Calculations on Hg3 S1 Te2 (space group Imm2, #44) with DFT (PBEsol) yield a bulk modulus K of 47 GPa.
With HSE06+D3(BJ), we obtain for Br2 Cl2 In3 O4 Sc1 (space group Fmm2, #42) a bulk modulus K of 41 GPa.